First-principles data

unsupported 2-cation-layer HfO2 (100) slab cleaved from the centrosymmetric orthorhombic Pbcn phase, indices based on a 4.9 × 5.7 × 5.2 Å unit cell, bare surfaces by one-shot HSE06 on r2SCAN+rVV10 orbitals and geometries (remark: not checked against measurements) → bulk energy of the parent phase with respect to monoclinic P21/c bulk 65.4 meV per cation
isolated slab with 2 metal-atom layers built from bulk antipolar Pbca Hf0.5Zr0.5O2 in the (010) orientation, Miller indices referred to a 10.0 × 5.2 × 5.1 Å cell, alternating Hf and Zr planes, clean surface by one-shot HSE06 on r2SCAN+rVV10 orbitals and geometries (remark: not checked against measurements) → bulk energy of the parent phase with respect to monoclinic P21/c bulk 54.8 meV per cation
free-standing (110) slab of tetragonal (P42/nmc) ZrO2 with 6 cation layers, indices based on a 3.6 × 3.6 × 5.2 Å unit cell, bare surfaces by one-shot HSE06 on r2SCAN+rVV10 orbitals and geometries (remark: not checked against measurements) → bulk energy of the parent phase with respect to monoclinic P21/c bulk 96.6 meV per cation